First-principles data

Task: estimate the r2SCAN+rVV10 result for an F atom (bonded to C; one of 2 alike) of intact adsorbed CHF3 on fluorinated monoclinic HfO$_2$(001) surface with 7.6 bridging F atoms per nm² (coverage 0.95 per nm²) (remark: one of several forms of this termination; the surface is metastable, as it has a lower form).
Answer: F–C bond length 1.32 Å and height z (z = 0 at the top heavy atom of the adsorbate-free surface) 3.0 Å

Q: What does r2SCAN+rVV10 give for an F atom (in C5HF6O2, which has no bond to the surface; bonded to C; one of 6 alike) of reacted hexafluoroacetylacetone (enol) (split into C5HF6O2 (with no bond to the surface) and H (on N)) on GaN(0001), with NH2 on three in four of the top Ga atoms and NH3 on the rest (coverage 0.95 per nm²) (remark: the slab has an unscreened polarization field; other products may be lower)?
A: The F–C bond length is 1.34 Å and the height z (z = 0 at the top heavy atom of the adsorbate-free surface) is 4.5 Å.